{"compound": "CsAlSe₃", "space_group": "Cc, no. 9", "system": "+0.8% isotropic strain within the (001) plane", "method": "BEEF-vdW", "calculated band gap [eV]": 1.77}
{"compound": "TiRu₃", "space_group": "Pm3̄m, no. 221", "method": "HISS+SOC", "calculated band gap [eV]": 0.00}
{"compound": "Y₃PtGa₃Si₂", "space_group": "P6̄2m, no. 189", "method": "WC", "calculated band gap [eV]": 0.00}
{"compound": "HfSnPtSe₆", "space_group": "R3, no. 146", "system": "(0001) biaxial strain, ε∥ = +2.4%, ε⊥ = 0", "method": "r2SCAN+rVV10", "calculated band gap [eV]": 0.77}